formula & symmetry & system & functional & formation energy [eV] \\
\hline
ZrTi3O8 & Cmmm & neutral Ti vacancy (site 2 of 2), 24-atom cell, from the pure elements & GGA-PBEsol & 15.44 \\
CuAl7 & C2/m & neutral Al vacancy (site 2 of 4), 32-atom cell, Cu-rich & GGA-PBEsol & 0.73 \\